Calculations on the (101) surface plane of tetragonal silicon disulfide (space group #142) with DFT-r2SCAN yield a surface energy per unit area of 0.50 J m⁻². Calculations on BaCa9Ir20 (space group P-3m1) with DFT-r2SCAN yield a formation energy with respect to competing phases of 42 meV/atom and an energy of cohesion of 5.93 eV per atom. With DFT-r2SCAN, we obtain for cubic AlLa4Te3 (space group #221) a mean atomic volume of 34.0 A^3/atom. With r2SCAN+rVV10, we obtain for luzonite-type Ga0.75Al0.25As a mean atomic volume of 22.6 A^3/atom.